compound  symmetry  system  theory  result
(110)-oriented Fr<sub>2</sub>NaFeCl<sub>6</sub> surface  No. 225  film thickness 11.0 Å  GGA-PBEsol  ionization potential 5.9 eV
ErCo2Si2 (100) surface  I4/mmm, No. 139  7.6-Å-thick slab  GGA-PBEsol  density of states within about 0.2 eV of the Fermi energy 1.882 states/eV per atom; spin polarization near the Fermi level -64.86 %; largest on-site spin moment 2.597 μB
(110)-oriented Ta<sub>3</sub>In surface  No. 123  film thickness 9.6 Å  LDA  density of states within about 0.2 eV of the Fermi energy 0.852 states/eV per atom
HfZrS2Te2  Cm  sheet, 1 layer  r2SCAN+D3(BJ)-ATM+SOC  electron affinity 5.0 eV